Calculated properties

Within rSCAN, ordered Al0.25In0.25Ga0.5P0.75As0.25 (#44) (remark: doubtful: it includes the strain energy of another functional's geometry) is found to have a total energy with respect to the Pm-ordered phase of -0.385 meV atom⁻¹.

Within PBEsol, K2WAgBr6 (Fm-3m) (at 4 GPa) is found to have an a of 10.25 Å, a density ρ of 5.236 g cm⁻³, an average nearest-neighbor distance of 2.734 Å, a shortest K nearest-neighbour distance of 3.625 Å, a maximum distance from K to its first-shell neighbors of 3.625 Å and a volume strain ε_V of -8.818 %.

Within PBEsol, Hf1 N3 Nb1 W1 (#44) (at 16 GPa) is found to have a calculated VBM–CBM gap of 0.00 eV.

Within r2SCAN+rVV10, a freestanding sheet of Se1 Te1 W1 (+1.2% biaxial strain in its plane) is found to have a VBM depth below vacuum of 5.08 eV.

Within PET-OMat-S (machine-learned potential), Ag2 Au1 In3 (#38) is found to have an average volume per atom of 21.4 Å3/atom.

N2 Na5 Ni1 S1 (#123) was studied in PBEsol, where its density ρ equals 2.212 g cm⁻³, its average nearest-neighbor distance equals 2.209 Å, its a equals 4.676 Å, its unit-cell parameter c equals 8.027 Å and its average distance from the N site to the atoms in its nearest-neighbour shell equals 1.671 Å.

Within optB86b-vdW, Zr2AgCu3 (P3m1) (on the lattice of Ti2AgCu3) is found to have a calculated VBM–CBM gap of 0.00 eV.

Fe3 Ni8 Pt1 (#47) (+1.5% biaxial strain in the (001) plane) was studied in EAM (force field), where its total energy per atom referenced to zero strain equals 2.021 meV atom⁻¹ and its avg. in-plane stress (+ = tension) equals 1.742 GPa.